Co₂FeAl (Cmmm, No. 65), Cmmm ordering, 67% unlike pairs / MS2 (remark: doubtful: it includes the strain energy of another functional's geometry) / energy difference ΔE with respect to the Cmmm arrangement having 50% dissimilar-atom pairs: -19.63 meV per atom